Task: estimate the MS2 result for CaRhFeAsP in Imm2 (+2.25% shear strain between [010] and [001]).
Answer: N(E) within ~0.2 eV of EF 0.400 states/eV per atom